Relaxed structures from a DFT study of interstitial In near the interface of amorphous Al2O3 on amorphous InGaZn4O7

They can include metastable forms and reference structures, such as a clean host or a free molecule. Learned potentials proposed many of the starting structures, and made any amorphous part.

A periodic cell (Al104Ga22In23O310Zn88, charge +2, net moment 1 μB), relaxed in HSE06:
547
Lattice="11 11 0 -11 11 0 0 0 25.5228" pbc="T T T"
Zn 3.576 4.412 0.049
O -8.832 11.309 0.006
Al -7.389 12.339 0.047
Al 3.612 12.326 0.032
Zn 3.592 15.31 0.068
O -2.544 18.651 0.051
Zn 0.544 1.397 0.226
O -2.448 7.763 0.167
Zn 4.879 8.384 0.234
Zn 0.536 12.298 0.193
O 5.533 14.831 0.153
O -5.418 15.013 0.184
Zn 2.443 17.86 0.165
Al -0.325 15.54 0.337
Al -0.304 4.603 0.365
Zn 2.151 6.969 0.39
Zn -0.503 7.926 0.443
Zn -5.888 8.646 0.375
O 7.482 9.921 0.49
Ga -4.366 11.493 0.499
Ga 6.628 11.528 0.503
O -4.008 9.725 0.567
In -3.523 16.714 0.644
In -3.413 5.846 0.671
O -7.802 8.791 0.742
In -0.541 18.869 0.707
O 3.124 8.819 0.771
O 2.991 5.628 1.432
O -4.984 7.202 1.426
O 5.96 7.247 1.387
Zn -2.38 13.241 1.445
O 3.036 16.588 1.398
Zn 8.608 13.387 1.471
O -7.046 12.877 1.696
O 3.958 12.86 1.681
O -0.56 12.535 1.835
O -0.613 1.667 1.943
O -3.256 4.042 2.082
O 0.859 7.6 2.108
In 7.701 8.422 2.054
In -3.248 8.466 2.112
O -4.151 12.346 2.11
O 6.87 12.409 2.079
O -3.22 14.928 2.077
O -0.12 15.46 2.118
O -0.142 4.515 2.157
O 0.932 18.531 2.221
In -5.28 14.186 2.287
In 5.702 14.237 2.275
Zn -6.528 6.53 2.393
Zn 4.431 6.533 2.418
O -2.39 17.539 2.412
O -1.255 20.179 2.362
Zn 1.369 5.713 2.616
O -2.318 6.619 2.565
Zn -8.588 8.894 2.606
Zn 2.34 8.901 2.646
Zn 1.422 16.653 2.572
Zn 10.706 10.876 2.688
Zn -0.238 10.885 2.832
O -1.462 9.379 2.933
O -9.328 10.671 3.039
O 1.708 10.699 2.989
Ga 3.069 11.958 3.05
Ga -7.954 11.969 3.057
Zn 0.348 2.829 3.222
Zn 0.349 13.761 3.167
O -6.101 15.891 3.304
O 4.85 15.884 3.329
Zn -0.529 7.704 3.554
O -7.192 7.912 3.63
O 3.815 7.949 3.634
O -4.049 9.586 3.631
O 7.057 9.662 3.554
In -2.023 15.81 3.598
In -2.047 4.856 3.663
Zn -0.483 18.783 3.704
O 2.189 2.459 3.816
O -6.613 11.018 3.841
O 4.441 11.03 3.842
O 2.203 13.447 3.8
Zn -4.71 11.63 3.863
Zn 6.304 11.739 3.875
Zn 5.324 8.992 4.417
O -5.486 13.554 4.373
O 5.586 13.578 4.364
O 1.992 5.469 4.468
Zn -5.695 8.924 4.463
O 1.987 16.449 4.457
Ga -2.365 10.02 4.58
O 10.178 11.08 4.645
In 3.47 3.858 4.652
Ga 8.551 10.083 4.658
O -0.783 14.341 4.692
In 3.436 14.851 4.687
O -0.802 3.378 4.754
O -0.729 11.152 4.796
Zn -5.222 16.744 4.834
Zn -5.254 5.724 4.85
O 0.919 8.37 4.876
O -1.002 6.277 5.031
O -0.993 17.201 4.951
O 0.949 19.378 4.951
Zn 2.618 7.339 5.099
Zn 2.625 18.303 5.094
Zn -10.012 10.33 5.161
O -3.417 5.049 5.293
O -3.331 11.436 5.343
O -3.398 16.033 5.253
O -1.912 19.495 5.335
Zn 0.933 10.289 5.362
O 7.629 11.466 5.422
O 6.398 7.416 5.506
O -4.683 7.377 5.581
O -2.072 8.6 5.713
Zn -6.761 11.461 5.736
Zn 4.244 11.452 5.74
In 0.406 15.798 5.732
In 0.415 4.833 5.763
Ga -2.834 17.846 5.822
Zn -1.565 1.628 5.896
Ga -2.91 6.879 5.922
Zn -1.572 12.585 5.906
O 4.671 4.676 6.083
O 4.656 15.639 6.111
O -5.9 9.76 6.196
O 5.146 9.758 6.18
O -8.626 11.223 6.183
O 2.408 11.214 6.231
In -4.559 14.226 6.19
In 6.447 14.243 6.217
In -0.289 7.9 6.61
O 1.844 3.595 6.685
O 1.842 14.58 6.675
In -0.262 18.927 6.675
O 3.269 7.757 6.865
Zn -4.364 10.826 6.91
O 3.242 18.752 6.865
Zn 1.539 1.675 7.044
Zn 6.59 10.877 7
O -5.641 12.467 7.018
O 5.333 12.488 7.02
Zn 1.536 12.664 7.061
O -2.821 13.461 7.14
Zn 5.362 8.152 7.223
O 8.179 13.466 7.162
Zn -5.692 8.176 7.271
O 0.579 6.159 7.445
O 0.699 9.495 7.438
O 0.582 17.128 7.423
O -0.305 1.493 7.542
Zn -8.288 9.598 7.458
Zn 2.755 9.59 7.493
O 0.682 20.52 7.486
O -0.295 12.488 7.588
O -2.138 18.123 7.602
O -2.241 6.954 7.724
Zn 4.684 5.127 7.971
Zn 4.697 16.139 7.997
Zn 2.342 6.795 8.242
O -4.763 15.029 8.209
O 6.265 15.067 8.219
Zn 2.346 17.784 8.246
Zn -1.287 2.874 8.549
Ga 1.986 3.844 8.545
O -5.389 6.78 8.55
O 5.633 6.761 8.52
O 6.773 9.644 8.461
O -4.236 9.667 8.452
Zn -1.298 13.871 8.537
Ga 1.98 14.847 8.537
Zn -6.762 12.179 8.584
Zn 4.237 12.208 8.604
Zn 0.031 10.85 8.651
Zn 0.025 21.885 8.664
Zn -4.007 13.349 8.798
Zn 7.017 13.41 8.845
Zn -3.681 5.652 8.867
O -7.182 10.301 8.908
O 3.85 10.317 8.931
O -8.438 13.125 8.903
O 2.557 13.132 8.911
Zn -3.742 16.59 8.925
Zn -0.733 5.726 8.986
Zn -0.71 16.719 8.977
O 3.128 5.137 9.124
O 3.124 16.131 9.13
In -2.673 8.541 9.158
In 8.354 8.541 9.178
O -2.199 15.507 9.31
O 0.406 4.006 9.431
O -2.2 4.485 9.35
O 0.405 15.01 9.432
O -1.488 10.146 9.704
O 9.51 10.165 9.716
O 2.355 7.769 9.848
O 2.34 18.763 9.848
O -5.311 12.399 9.938
O 5.701 12.418 9.941
Zn -5.288 10.254 10.108
Zn 5.709 10.257 10.11
O -2.429 13.063 10.072
O 8.587 13.062 10.094
O 1.181 10.97 10.249
O -0.534 7.14 10.282
O -9.829 10.991 10.261
O -0.551 18.149 10.263
O -3.449 7.106 10.422
Zn -5.462 7.289 10.415
Zn 5.529 7.298 10.387
O -3.449 18.084 10.394
In -8.15 9.625 10.689
In 2.857 9.626 10.705
Ga -2.421 11.393 10.835
Ga 8.573 11.398 10.854
In -8.847 12.703 10.994
In 2.145 12.696 10.99
Ga -2.562 3.694 11.127
Ga 1.106 7.277 11.072
Ga -2.562 14.681 11.11
Ga 1.089 18.281 11.07
Zn 3.481 5.111 11.245
O -6.235 8.858 11.242
O 4.77 8.852 11.242
O -4.383 14.907 11.333
Zn 3.479 16.11 11.251
Zn 0.421 4.407 11.403
Zn -0.206 9.982 11.413
O -3.801 10.391 11.373
O 7.191 10.386 11.374
Ga -5.584 13.478 11.393
Ga 5.412 13.483 11.406
O 6.616 14.902 11.362
Zn 0.426 15.402 11.401
Zn -0.201 21.003 11.42
O -7.283 14.19 11.504
O 3.71 14.187 11.504
Zn -2.002 6.968 11.741
Zn -2.011 17.958 11.736
O -7.512 11.321 11.818
O 3.489 11.326 11.825
O -1.389 15.937 11.833
O -1.386 4.946 11.855
O 4.962 6.154 11.932
O -6.047 6.153 11.953
O 1.204 19.828 12.049
O 1.722 5.781 12.052
O 1.214 8.825 12.053
O 1.711 16.785 12.05
O 0.738 2.665 12.172
O 9.792 11.438 12.207
O -1.188 11.45 12.172
O 0.743 13.664 12.171
O -1.577 8.666 12.656
O -1.584 19.652 12.652
Zn -4.525 5.306 12.79
Zn -4.527 16.297 12.776
O -2.537 2.645 12.897
O -2.539 13.641 12.885
Zn -6.265 7.862 12.986
Zn 4.739 7.853 12.981
Zn -3.243 9.586 13.036
Zn 7.764 9.591 13.037
O -5.36 12.633 13.125
O 5.637 12.637 13.138
Ga -0.805 12.993 13.141
Ga -0.805 1.994 13.15
Al -6.873 11.535 13.418
Al 4.125 11.541 13.426
O -2.995 6.246 13.619
O -2.995 17.24 13.601
Zn 0.034 8.582 13.703
Zn 0.031 19.583 13.7
Zn -1.329 5.293 13.81
Zn -1.327 16.29 13.794
O 3.019 7.539 13.889
O 3.012 18.541 13.886
Al 2.018 6.079 14.043
Al 2.017 17.078 14.037
O -4.656 8.326 14.112
O 6.348 8.329 14.1
Ga -3.881 13.419 14.114
Ga 7.119 13.427 14.123
Zn -6.69 14.259 14.074
Zn 4.316 14.259 14.089
Zn 1.577 2.689 14.16
O 2.726 4.434 14.238
O 0.235 6.67 14.246
Zn 1.579 13.688 14.156
O 2.734 15.437 14.235
O 0.232 17.67 14.238
O -6.769 9.988 14.339
O 4.232 9.99 14.338
O -7.8 12.664 14.288
O 3.2 12.665 14.301
O -4.816 15.066 14.331
O 6.189 15.071 14.347
O 0.206 1.256 14.44
O -0.472 3.734 14.402
O 0.199 12.256 14.436
O -0.469 14.734 14.39
O -3.785 10.634 14.618
O 7.216 10.64 14.616
O 1.245 9.634 14.851
O 1.242 20.631 14.857
Al -3.432 7.316 14.983
Al -8.139 8.925 14.951
Al 2.861 8.927 14.951
Al -3.431 18.313 14.964
Al 5.794 9.761 15.245
Al -5.208 9.758 15.258
Al -10.627 11.007 15.574
Al 0.372 11.006 15.569
O -3.2 12.884 15.767
O 7.796 12.888 15.777
O -1.969 18.831 15.842
O -1.966 7.832 15.855
O 4.345 5.687 16.008
O 1.836 6.019 16.006
O -1.281 10.426 15.971
O 9.716 10.426 15.965
Al -2.871 11.178 15.986
Al 8.128 11.182 15.986
Al -5.109 15.77 16.05
O 4.352 16.691 16.019
O 1.832 17.009 15.997
Al -0.243 3.776 16.117
Al 2.968 4.432 16.15
Al 0.195 6.708 16.069
Al -0.241 14.773 16.106
Al 2.966 15.44 16.149
Al 5.896 15.772 16.066
Al 0.199 17.703 16.06
O -4.172 6.365 16.245
O -6.409 14.243 16.159
O 4.595 14.246 16.171
O -4.183 17.367 16.22
O 1.492 3.263 16.268
O 1.494 14.265 16.262
O -0.899 5.421 16.593
O -7.814 8.408 16.593
O 3.18 8.415 16.596
O -5.673 11.156 16.558
O 5.328 11.163 16.557
O -0.898 16.419 16.578
O -4.65 8.889 16.706
O 6.344 8.891 16.693
O -3.613 4.15 16.994
Al -1.271 8.966 16.974
O -3.609 15.15 16.969
Al -1.269 19.962 16.959
O 0.327 8.19 17.074
O -10.101 11.543 17.082
O 0.915 11.542 17.07
Al -6.161 12.777 17.104
Al 4.84 12.781 17.115
O 0.327 19.181 17.073
O -1.149 13.875 17.243
O -1.154 2.876 17.253
Al 3.486 6.498 17.386
Al 3.511 17.489 17.408
Al 1.614 2.005 17.535
Al -2.465 5.372 17.539
Al 1.618 13.006 17.529
Al -3.038 13.534 17.519
Al 7.961 13.536 17.53
Al -2.461 16.366 17.518
O -3.267 10.999 17.729
O 7.731 10.998 17.729
Al 6.409 7.448 17.778
Al -4.584 7.452 17.802
Al 1.915 8.651 17.829
Al 1.923 19.639 17.823
O 3.067 4.728 17.933
O -7.716 12.534 17.937
O 3.285 12.539 17.95
O 3.073 15.722 17.937
Al -4.922 10.236 17.974
Al 6.073 10.229 17.958
O -4.834 13.329 18.202
O 6.165 13.321 18.226
O -5.983 6.558 18.449
O 5.002 6.57 18.421
O -3.231 6.59 18.582
O 2.405 7.194 18.624
O -3.236 17.586 18.552
O 2.415 18.187 18.626
O -1.516 9.43 18.676
O -1.512 20.431 18.662
O -8.783 10.023 18.831
O 2.197 10.03 18.845
O 1.088 2.941 18.933
O 1.095 13.938 18.93
Al -0.808 3.077 19.101
O -1.838 4.574 19.099
O -5.012 8.817 19.087
O 5.993 8.818 19.076
O -2.208 12.891 19.082
O 8.79 12.891 19.092
Al -0.807 14.072 19.092
O -1.839 15.572 19.082
Al -2.069 11.132 19.233
Al 8.939 11.133 19.219
Al -7.673 11.333 19.233
Al 3.305 11.334 19.242
O -5.918 11.123 19.318
O 5.062 11.102 19.315
Al 2.496 4.181 19.477
Al 2.507 15.171 19.479
Al -5.271 14.09 19.708
Al 5.741 14.09 19.733
Al 5.169 5.919 20.046
O -4.563 15.687 20.039
Al -0.99 19.489 20.038
O -4.555 4.683 20.075
O 1.131 5.285 20.079
Al -5.812 5.927 20.086
Al -1 8.504 20.07
O -7.065 14.115 20.101
O 3.945 14.101 20.127
O 1.142 16.28 20.078
Al -2.84 16.612 20.12
O 0.73 19.396 20.149
Al -2.82 5.621 20.154
O 0.724 8.4 20.165
Al 2.017 6.952 20.327
O -0.321 11.24 20.28
O 10.677 11.24 20.273
Al 2.035 17.942 20.33
Al -9.81 10.135 20.396
Al 1.182 10.131 20.433
O -1.698 17.999 20.441
O -1.681 7 20.472
O 7.751 10.802 20.547
O 3.561 5.584 20.64
Al -5.957 8.64 20.57
Al 5.035 8.637 20.552
O -3.248 10.81 20.559
O 3.568 16.577 20.652
Al -4.904 11.342 20.846
Al 6.083 11.316 20.802
O -8.555 11.417 20.773
O 2.457 11.404 20.8
O -0.479 3.025 20.95
O -0.477 14.025 20.937
O -7.689 8.328 20.974
O 3.311 8.342 20.971
O -5.107 13.065 21.137
O 5.835 7.138 21.161
O -5.165 7.151 21.209
O 5.909 13.033 21.157
Al 0.569 4.351 21.43
Al 0.571 15.342 21.42
O -1.448 20.184 21.635
Al -0.247 1.427 21.66
O -1.481 9.19 21.653
O -5.707 9.988 21.657
O 5.334 9.963 21.673
Al -0.264 12.425 21.661
Al -6.749 13.635 21.835
Al 4.264 13.619 21.859
O -2.628 5.542 22.034
O -2.636 16.537 22.011
O 2.188 3.758 22.055
O 1.837 6.637 22.136
O 2.183 14.765 22.071
O 1.825 17.632 22.142
Al -1.984 7.294 22.191
Al -2.597 10.492 22.224
Al 8.404 10.473 22.187
Al -2.007 18.264 22.153
O -10.008 10.031 22.339
O 0.973 10.044 22.381
Al 3.277 5.345 22.502
O -1.766 12.131 22.531
O 9.242 12.098 22.532
Al 3.278 16.332 22.512
Al -8.638 11.322 22.559
Al 2.351 11.308 22.587
Al -8.039 8.077 22.73
Al 2.955 8.076 22.732
O 3.975 12.129 22.788
O -7.041 12.15 22.762
O -6.293 15.088 22.808
O 4.712 15.075 22.826
O 1.072 1.603 22.928
O 7.597 8.01 22.893
O 1.068 12.607 22.918
O -0.21 4.811 22.969
Al 5.975 7.198 23.014
O -3.377 7.926 23.012
O -4.166 11.323 22.998
O -0.218 15.792 22.963
Al -5.039 7.222 23.091
O 6.877 11.276 23.055
O -6.814 6.836 23.194
O 4.215 6.862 23.174
O -0.598 18.432 23.241
Al -0.329 20.207 23.232
O -0.574 7.485 23.267
Al -2.054 15.572 23.334
Al -2.031 4.598 23.355
Al -0.397 9.299 23.361
Al -5.927 10.571 23.378
Al 5.072 10.569 23.383
O -3.453 14.373 23.392
O 7.554 14.388 23.407
O -7.743 9.849 23.489
O 3.288 9.825 23.491
Al 7.885 12.681 23.495
Al 0.814 6.359 23.647
Al -3.104 12.654 23.553
Al 0.792 17.317 23.633
Al 1.674 3.276 23.781
Al 1.636 14.239 23.769
O -2.046 9.947 23.89
O 9.027 9.877 23.861
Al -4.957 15.23 23.965
Al 6.04 15.227 24.004
O 2.292 5.104 24.09
O -5.251 8.871 24.083
O 2.276 16.109 24.113
O -4.442 16.892 24.136
O -4.48 5.884 24.232
O 1.921 7.868 24.206
O 5.799 8.866 24.176
O 1.879 18.895 24.192
Al 7.653 8.842 24.491
Al -3.308 8.89 24.543
O 3.018 13.713 24.741
O -7.942 13.745 24.762
Al -8.864 9.579 24.997
Al 2.084 9.561 24.981
O 0.246 20.496 25.046
O 0.457 3.214 25.133
O -1.92 4.723 25.142
O 0.273 9.54 25.078
O -5.961 11.411 25.081
O 5.059 11.382 25.102
O 0.397 14.137 25.097
O -1.931 15.718 25.116
O 8.109 12.453 25.245
O -2.997 12.473 25.277
O 0.323 6.169 25.417
O 0.338 17.129 25.43
Zn 9.477 10.855 25.49
O 2.169 11.31 25.45
